Simulation summary

Task: estimate the HSE12s result for a (101) slab of La4YGa5 intermetallic [P4/mmm, tetragonal] (slab thickness = 10.8 Å) (remark: doubtful: it includes the strain energy of another functional's geometry).
Answer: surface energy 1.2 J/m²

Task: estimate the DFT (r2SCAN) result for Fe substituting for V (next to 8 V) in V8Rh [I4/mmm] (1 in 24).
Answer: lattice constant a 8.884 Å, lattice constant c 2.978 Å, mean distance from the doped site to its 8 nearest neighbours 2.534 Å and change in volume per atom -1.132 %